DFT results

crystal; symmetry; case; method; remark; result
3C-carborundum; F4̄3m, No. 216; Cl incorporated on the C sublattice, defect charge +3, concentration 1e20 cm⁻³, carrier-phonon scattering not included; HSE06 (partly with r²SCAN force constants) + T-matrix and Boltzmann transport; "the same calculation in r2SCAN missed its lab check on dopants that give free carriers; the defect's scattering is probably a little low; from a small supercell, whose images affect the defect strongly"; "mean defect scattering rate of 2 THz phonons 0.17 ns⁻¹; mean defect scattering rate of 3 THz phonons 1.0 ns⁻¹; mean defect scattering rate of 4 THz phonons 4.3 ns⁻¹; mean defect scattering rate of 6 THz phonons 100 ns⁻¹; mean defect scattering rate of 8 THz phonons 160 ns⁻¹; mean defect scattering rate of 12 THz phonons 98 ns⁻¹"
zinc monoxide; -; P incorporated on the O sublattice, defect charge -1, concentration 1e20 cm⁻³, carrier-phonon scattering not included; HSE06 (partly with r²SCAN force constants) + T-matrix and Boltzmann transport; "the same calculation in r2SCAN missed its lab check on dopants that give free carriers; the defect's scattering is probably a little low; the change in the bonds probably reaches beyond the atoms calculated; the longest shear waves are probably too slow"; "mean defect scattering rate of 0.5 THz phonons 0.034 ns⁻¹; mean defect scattering rate of 1 THz phonons 0.56 ns⁻¹"
indium monoarsenide; -; Zr incorporated on the In sublattice, defect charge +1, concentration 1e20 cm⁻³, carrier-phonon scattering not included; HSE06 (partly with r²SCAN force constants) + T-matrix and Boltzmann transport; "the same calculation in r2SCAN missed its lab check on dopants that give free carriers; the defect's scattering is probably a little low"; "mean defect scattering rate of 0.5 THz phonons 0.14 ns⁻¹; mean defect scattering rate of 1 THz phonons 4.1 ns⁻¹; mean defect scattering rate of 1.5 THz phonons 34 ns⁻¹; mean defect scattering rate of 2 THz phonons 46 ns⁻¹"
α-aluminum(III) oxide; R3̄c, No. 167; P incorporated on the O sublattice, 1×10²⁰ cm⁻³ defects in the +5 charge state, P displaced on relaxation into an interstitial–vacancy-like pair, without phonon–carrier scattering; r²SCAN + T-matrix and Boltzmann transport; "this method missed its lab check on dopants that give free carriers; the defect's scattering is probably a little low"; "mean defect scattering rate of 2 THz phonons 4.8 ns⁻¹; mean defect scattering rate of 3 THz phonons 35 ns⁻¹; mean defect scattering rate of 4 THz phonons 350 ns⁻¹; mean defect scattering rate of 6 THz phonons 370 ns⁻¹; mean defect scattering rate of 8 THz phonons 330 ns⁻¹; mean defect scattering rate of 12 THz phonons 310 ns⁻¹"
zincblende boron nitride; -; C interstitial, q = +1, S = 1/2, n_def = 1 × 10²⁰ cm⁻³, no scattering by free electrons or holes; r²SCAN + T-matrix and Boltzmann transport; "this method missed its lab check on dopants that give free carriers; the defect's scattering is probably a little low; leaves out scattering by the defect's spin or reorientation"; "mean defect scattering rate of 3 THz phonons 0.31 ns⁻¹; mean defect scattering rate of 4 THz phonons 1.1 ns⁻¹; mean defect scattering rate of 6 THz phonons 8.0 ns⁻¹; mean defect scattering rate of 8 THz phonons 45 ns⁻¹; mean defect scattering rate of 12 THz phonons 210 ns⁻¹; mean defect scattering rate of 16 THz phonons 150 ns⁻¹"
beta-trisilicon tetranitride; -; H interstitial, defect charge -1, concentration 1e20 cm⁻³, carrier-phonon scattering not included; r²SCAN + T-matrix and Boltzmann transport; "this method missed its lab check on dopants that give free carriers; the defect's scattering is probably a little low; this method makes the pure crystal's conductivity far too high"; "mean defect scattering rate of 2 THz phonons 0.31 ns⁻¹; mean defect scattering rate of 3 THz phonons 3.0 ns⁻¹; mean defect scattering rate of 4 THz phonons 4.6 ns⁻¹; mean defect scattering rate of 6 THz phonons 34 ns⁻¹; mean defect scattering rate of 8 THz phonons 64 ns⁻¹; mean defect scattering rate of 12 THz phonons 79 ns⁻¹"
elemental silicon; -; Li interstitial, defect charge +1, concentration 1e20 cm⁻³, carrier-phonon scattering not included; HSE06 (partly with r²SCAN force constants) + T-matrix and Boltzmann transport; the same calculation in r2SCAN missed its lab check on dopants that give free carriers; "mean defect scattering rate of 1 THz phonons 0.0070 ns⁻¹; mean defect scattering rate of 1.5 THz phonons 0.039 ns⁻¹; mean defect scattering rate of 2 THz phonons 0.14 ns⁻¹; mean defect scattering rate of 3 THz phonons 1.3 ns⁻¹; mean defect scattering rate of 4 THz phonons 13 ns⁻¹; mean defect scattering rate of 6 THz phonons 37 ns⁻¹"
alpha-gallium sesquioxide; -; F incorporated on the O sublattice, defect charge +1, concentration 1e20 cm⁻³, carrier-phonon scattering not included; PBEsol (partly with r²SCAN force constants) + T-matrix and Boltzmann transport; "the same calculation in r2SCAN missed its lab check on dopants that give free carriers; the defect's scattering is probably a little low"; "mean defect scattering rate of 1.5 THz phonons 0.35 ns⁻¹; mean defect scattering rate of 2 THz phonons 1.2 ns⁻¹; mean defect scattering rate of 3 THz phonons 7.1 ns⁻¹; mean defect scattering rate of 4 THz phonons 22 ns⁻¹; mean defect scattering rate of 6 THz phonons 31 ns⁻¹; mean defect scattering rate of 8 THz phonons 52 ns⁻¹"